Calculated properties

## LiMg2Nb3B12 [P6/mmm], spin-orbit: if heavy
linear response in r2SCAN results
electron-phonon coupling λ: 0.36

## NaCs₂As₃O₉ [R3, No. 146]
r2SCAN results
electronic permittivity by r2SCAN: 2.54

## Na2CaTa2Nb2O8 [Amm2], carriers: electrons, per-atom: 0.05
r2SCAN results
superconducting temperature with 0.05 electrons per atom in r2SCAN: 11.6 K
superconducting temperature by anisotropic theory with 0.05 electrons per atom in r2SCAN: 12.0 K
electron-phonon coupling λ with 0.05 electrons per atom in r2SCAN: 0.96
logarithmic mean energy of the phonons that couple with 0.05 electrons per atom in r2SCAN: 15.7 meV

## hexagonal lanthanum(III) oxide [P3̄m1, No. 164]
an optimally tuned hybrid (PBE-based, with a spin-orbit correction) results
calculated excess of the least direct gap over the band gap, by the optimally tuned hybrid: 0.13 eV